orthorhombic Ca6AgGa5 (space group Cmmm, No. 65), (0 1 0) slab, film thickness 7.7 Å by PBEsol -> specific surface energy 0.9 J/m2
orthorhombic Ca2PdCuAl4 (space group Amm2, No. 38), (0 1 0) slab, film thickness 4.2 Å by HSE06 -> calculated bandgap energy 0.0 eV